compound & symmetry & functional & result \\
\hline
tetragonal VSb$_{2}$ & I4/mcm, #140 & DFT-r2SCAN & largest spin moment within a sphere 2.14 μB \\
tetragonal LaBi$_{3}$ & I4/mmm, #139 & r²SCAN+rVV10 & absorption of a small sphere in water (400 to 700 nm) 17 μm²/μm³; absorption of a small sphere in water (700 to 1350 nm) 3.5 μm²/μm³ \\
CaReO4Cl·2H2O & Cmcm & r²SCAN shifted to the HSE06 gap & refractive index at long wavelengths 1.77; electronic permittivity 3.15; refractive index at 589 nm 1.81; birefringence at long wavelengths 0.013; birefringence at 589 nm 0.013; Abbe number 33 \\
monoclinic RbNaZnS$_{2}$ & C2/c, #15 & r²SCAN+rVV10 & mean electron effective mass 0.29 electron masses \\